Calculated properties

A Ga atom (bonded to 4 O at 1.80 to 1.94 Å) in a-InGaZnO (In:Ga:Zn = 1:4:1) (non-defective cell, melt-quench realization 1) was studied in r²SCAN (remark: such values missed their lab check; a learned potential made the glass), where its gallium-71 quadrupolar coupling C_Q equals 18.0 MHz and its asymmetry ηQ of the quadrupole coupling tensor equals 0.74.